Computed values

* low-density amorphous InGaZnO4 (4.75 g/cm³), H atom (neighbours Ga at 1.82 Å (which has 3 O); nearest O at 2.50 and 2.68 Å; H at 0.884 Å) at an O vacancy holding two H (charge +1; as H2; the missing O was bonded to 2 In, 1 Ga and 1 Zn; nearest metals Zn at 2.2 Å, Ga at 2.3 Å, In at 2.6 Å, In at 2.6 Å and Ga at 3.2 Å): DFT (r2SCAN) (remark: not checked against measurements; a learned potential made the glass; this form is never the stable one in HSE06) ¹H a_iso 62 MHz, smallest-magnitude principal value of the ¹H hyperfine tensor 40.0 MHz, principal ¹H hyperfine coupling constant of intermediate magnitude 41.0 MHz, principal ¹H hyperfine coupling constant of greatest magnitude 103 MHz